DFT results

gaseous ReBr2 by PBE0-D3(BJ) → interatomic distance between the central rhenium atom and the bromine atom of the ligand 2.416 Å, IAO atomic charge at the Re center 0.89 e, Bader charge of the central Re atom 1.04 e
gaseous ReBr4 by PBE0-D3(BJ) (remark: a ground state's spin is unsure) → interatomic distance between the central rhenium atom and the bromine atom of the ligand 2.370 Å, IAO atomic charge at the Re center 0.97 e, Bader charge of the central Re atom 1.43 e
gaseous ReBr by PBE0-D3(BJ) (remark: a ground state's spin is unsure) → interatomic distance between the central rhenium atom and the bromine atom of the ligand 2.319 Å, IAO atomic charge at the Re center 0.25 e, Bader charge of the central Re atom 0.39 e